Computed values

Task: estimate the RPBE//r2SCAN+rVV10 result for acetylacetone (enol) adsorbed on TiN(111) with θ(O) = 1 at the next N sites and θ(H) = 1/3 on top of the O (0.93 nm² cell) (remark: not checked against measurements).
Answer: ΔE_ads for the molecularly adsorbed state (negative = stable) 0.04 eV